With r²SCAN, we obtain for Ni2RhGa [I-4m2] a magnetic polarization J of 0.38 T and an electron spin polarisation at εF of -53 %.

With r²SCAN, we obtain for Ca3Sn2O7 [Cmc2_1] an average electron effective mass of 0.46 m₀.

With r2SCAN+U, we obtain for La2Cu2O5 [P-1] a number of 2p electrons per oxygen atom in filled states of 4.9 and a VBM-referenced center of mass of the occupied O 2p partial DOS of -2.63 eV.

With r2SCAN+rVV10, we obtain for AlZrBr7 [Pc] a mean Bader charge on aluminum atoms of 2.36 e, a mean Bader charge on zirconium atoms of 2.20 e and a mean Bader charge on bromine atoms of -0.65 e.

With r²SCAN, we obtain for KVO(SO4)2 [P2_12_12_1] an electron mass parallel to the a-axis of 0.94 m₀.

With r²SCAN, we obtain for CaWB3 [P21/m] a Bader volume averaged over Ca sites of 12.4 Å^3, a Bader volume averaged over W sites of 15.6 Å^3 and a Bader volume averaged over B sites of 9.8 Å^3.

With r²SCAN, we obtain for KBa2Ta3O10 [P4/mmm] a m*_DOS (electrons) of 0.87 m₀, an effective density of states in the conduction band at 300 K of 2e+19 cm⁻³, a CB1–CB2 separation of 0.64 eV, a hole effective mass of 2.2 m₀, a density of states effective mass of holes of 4.0 m₀ and an effective valence band density of states (300 K) of 2e+20 cm⁻³.

With r²SCAN, we obtain for HfRh5Si [P4/mmm] a CIELAB lightness L* of 77, a CIE a* of 5, a b* value of -5 and a chroma (C*ab) of 7.

With r²SCAN, we obtain for BaNiZn [Pnma] a reflectance (λ = 450 nm) of 47 %, a reflectance (λ = 550 nm) of 50 %, a reflectance (λ = 633 nm) of 54 % and a reflectance (λ = 650 nm) of 54 %.

Calculations on Ti5Mn4Co [P4/mmm] with r²SCAN yield a formation energy of -0.2 eV/atom.

Calculations on Tl3CuMn2Cl8 [P-3m1] with r2SCAN+U+rVV10 yield a magnitude of the Mn quadrupole coupling constant of 26.9 MHz and a highest-frequency Mn NQR line of 8.07 MHz.

With r²SCAN, we obtain for Na2SrZn2O4 [C2/m] an electron mass 21° off the ab-plane normal of 0.32 m₀, an electron effective mass at 2° from [10−1] of 0.47 m₀ and an electron effective mass along [010] of 0.48 m₀.